Simulation summary

With a mean-field microkinetic model on rev-vdW-DF2 (worse than guessing on published processes), we obtain for thermal ALD of RuAl on Al-terminated RuAl(100) from Ru(dmbd)(CO)3, then AlH(CH3)2 (doses: 10 Pa for 2 s then 100 Pa for 10 s, with 5 s purges, dmbd: 2,3-dimethylbutadiene) (remark: this model missed its lab check; growth from the precursor alone may be false; the model has no sink for the precursor's carbon, so any that stays limits growth; some by-products' volatility is assumed; the cycles deposit an excess of the co-reactant's metal, with solid Al2O3 favoured; the co-reactant alone keeps depositing its own metal) a net Al growth per cycle (300 °C) of 24 atoms/nm² and a net Ru growth per cycle (300 °C) of 0.00 atoms/nm².
Calculations on thermal ALD of Al₃Ti on Al-terminated Al₃Ti(110) using Ti(CH₃CH(CH₃)O)4 followed by Al(CH₃)₂Cl and then H₂ (doses: 10 Pa for 2 s then 100 Pa for 10 s then 100 Pa for 10 s, with 5 s purges) with a mean-field microkinetic model on RPBE//rev-vdW-DF2 (worse than guessing on published processes) (remark: this model missed its lab check; the model has no sink for the precursor's carbon, so any that stays limits growth; saturation is unsure, as dense layers rebuild the surface; no growth of Al3Ti; that may be false, as this functional puts deposition too far uphill) yield a net Al growth per cycle (200 °C) of -0.26 atoms/nm², a net Ti growth per cycle (200 °C) of -0.083 atoms/nm², a net Al growth per cycle (400 °C) of 0.00 atoms/nm² and a net Ti growth per cycle (400 °C) of 0.00 atoms/nm².
With a mean-field microkinetic model on optB88-vdW//rev-vdW-DF2 (worse than guessing on published processes), we obtain for thermal ALD of Al3Sc on Al/Sc-terminated Al3Sc(111) from Sc(MeCp)3, then Al(N(CH3)2)3, then H2 (doses: 10 Pa for 2 s then 100 Pa for 10 s then 100 Pa for 10 s, with 5 s purges) (remark: this model missed its lab check; growth from the precursor alone may be false; the precursor already loosens a ligand as it lands; the model has no sink for the precursor's carbon, so any that stays limits growth; saturation is unsure, as dense layers rebuild the surface; no growth of Al3Sc, with solid ScN favoured; that may be false, as this functional puts deposition too far uphill; not yet steady) a net Al growth per cycle (300 °C) of 0.0070 atoms/nm² and a net Sc growth per cycle (300 °C) of 0.00 atoms/nm².
With a mean-field microkinetic model on r2SCAN+rVV10//rev-vdW-DF2 (worse than guessing on published processes), we obtain for thermal ALD of NiAl on Al/Ni-terminated NiAl(110) from Ni(PF3)4, then Al(CH3)2Cl, then H2 (doses: 10 Pa for 2 s then 100 Pa for 10 s then 100 Pa for 10 s, with 5 s purges) (remark: this model missed its lab check; saturation is unsure, as dense layers rebuild the surface; no growth of NiAl, with solid Al4C3 favoured; that may be false, as this functional puts deposition too far uphill; not yet steady) a net Al growth per cycle (200 °C) of 0.088 atoms/nm² and a net Ni growth per cycle (200 °C) of 0.00 atoms/nm².
Calculations on thermal ALD of CuAl2 on Al-terminated θ-CuAl2(001) from Cu(P(CH3)3)Cp, then AlCl3, then H2 (doses: 10 Pa for 2 s then 100 Pa for 10 s then 100 Pa for 10 s, with 5 s purges) with a mean-field microkinetic model on rev-vdW-DF2 (worse than guessing on published processes) (remark: this model missed its lab check; the precursor already loosens a ligand as it lands; the model has no sink for the precursor's carbon, so any that stays limits growth; some by-products' volatility is assumed; saturation is unsure, as dense layers rebuild the surface; no growth of CuAl2, with solid C favoured; that may be false, as this functional puts deposition too far uphill; not yet steady; a gap in growth may be false, as a full layer can jam in the model) yield a net Al growth per cycle (200 °C) of 0.00 atoms/nm², a net Cu growth per cycle (200 °C) of 0.0052 atoms/nm², a net Al growth per cycle (300 °C) of 0.00 atoms/nm² and a net Cu growth per cycle (300 °C) of 0.015 atoms/nm².
With a mean-field microkinetic model on r2SCAN+rVV10//rev-vdW-DF2 (worse than guessing on published processes), we obtain for an ABC-type thermal ALD process (A = Ti(N(CH₃)₂)4, B = Al(CH₃)₂Cl, C = H₂) for TiAl on Al-terminated γ-TiAl(110) (doses: 10 Pa for 2 s then 100 Pa for 10 s then 100 Pa for 10 s, with 5 s purges) (remark: this model missed its lab check; the model has no sink for the precursor's carbon, so any that stays limits growth; saturation is unsure, as dense layers rebuild the surface; the slab's lower magnetic state isn't used; the cycles deposit an excess of the co-reactant's metal, with solid C favoured; the co-reactant alone keeps depositing its own metal) a net Al growth per cycle (300 °C) of 5.4 atoms/nm² and a net Ti growth per cycle (300 °C) of 0.00 atoms/nm².
With a mean-field microkinetic model on RPBE//rev-vdW-DF2 (worse than guessing on published processes), we obtain for thermal ALD of CoAl on Al/Co-terminated CoAl(110) from CoCp(CO)2, then AlH3(N(CH3)3) (doses: 10 Pa for 2 s then 100 Pa for 10 s, with 5 s purges) (remark: this model missed its lab check; the model has no sink for the precursor's carbon, so any that stays limits growth; the cycles deposit an excess of the co-reactant's metal, with solid Al4C3 favoured; the co-reactant alone keeps depositing its own metal) a net Al growth per cycle (200 °C) of 31000 atoms/nm², a net Co growth per cycle (200 °C) of 0.070 atoms/nm², a net Al growth per cycle (300 °C) of 2.1e+06 atoms/nm² and a net Co growth per cycle (300 °C) of 0.00 atoms/nm².
With a mean-field microkinetic model on r2SCAN+rVV10//rev-vdW-DF2 (worse than guessing on published processes), we obtain for thermal ALD of RhAl on Al/Rh-terminated RhAl(110) from RhCp(CO)2, then Al(C2H5)3 (doses: 10 Pa for 2 s then 100 Pa for 10 s, with 5 s purges) (remark: this model missed its lab check; the model has no sink for the precursor's carbon, so any that stays limits growth; no growth of RhAl, with solid C favoured; that may be false, as this functional puts deposition too far uphill) a net Al growth per cycle (100 °C) of 0.00 atoms/nm² and a net Rh growth per cycle (100 °C) of 0.00 atoms/nm².
With a mean-field microkinetic model on r2SCAN+rVV10//rev-vdW-DF2 (worse than guessing on published processes), we obtain for thermal ABC-type ALD of Al₃Ta (A = TaCl₅, B = Al(CH₃)₂Cl, C = H₂) on Al-terminated Al₃Ta(110) (doses: 10 Pa for 2 s then 100 Pa for 10 s then 100 Pa for 10 s, with 5 s purges) (remark: this model missed its lab check; saturation is unsure, as dense layers rebuild the surface; no growth of Al3Ta, with solid TaC favoured; that may be false, as this functional puts deposition too far uphill) a net Al growth per cycle (200 °C) of 0.00 atoms/nm² and a net Ta growth per cycle (200 °C) of 0.00 atoms/nm².